Computed values

Cl3Zr (Cmcm) | r²SCAN+D4 | heat of formation -2.06 eV atom⁻¹ [measured: Cl3Zr (ZrI3 type): formation enthalpy -710 kJ/mol]
Hf2NiPt (P2_1/m) | r²SCAN | heat of formation -0.86 eV atom⁻¹
BaHgTe2 (I4/mcm) | HSE06 | heat of formation -1.10 eV atom⁻¹
Cs5I9Tl4 (I4/mmm) | PBE | heat of formation -1.12 eV atom⁻¹